First-principles data

* tetragonal CdCuTeF in P4/nmm: PET-MAD-S 1.6 (machine-learned potential) lowest zone-centre optic mode frequency (negative when imaginary) 27.74 cm^-1
* tetragonal Sr₂MnSnO₆ in I4/m: DFT-r2SCAN lowest zone-centre optic mode frequency (negative when imaginary) 30.77 cm^-1
* HgPO2I in P21/m: HSE06+D3 average volume per atom 21.2 Å³/atom
* cubic Mn₂FeGa in F4̄3m: rev-vdW-DF2+SOC (remark: doubtful) average DOS within approximately ±0.2 eV of the Fermi level 1.010 states/eV per atom, largest local spin magnetic moment μ_spin 2.466 μ_B, largest single-atom μ_orb (magnitude) 0.032 μ_B
* tetragonal LaPtAs in I4₁md, +1.5% biaxial strain in the (110) plane: SevenNet-0 (machine-learned potential) (remark: without LO-TO splitting) maximum zone-center phonon frequency (no LO-TO splitting) 172 cm^-1
* monoclinic ordered In₀.₅Ga₀.₅As₀.₂₅Sb₀.₂₅P₀.₅ in Pm: PET-OMat-S (machine-learned potential) formation energy per atom -0.24 eV/atom
* orthorhombic Y₂Ni₂Si in Immm: DFT-PBEsol (remark: without LO-TO splitting) maximum zone-center phonon frequency (no LO-TO splitting) 343 cm^-1
* tetragonal GdY₅Ag₄Al₂ in I4/mmm: DFT-PBEsol bulk modulus K 72 GPa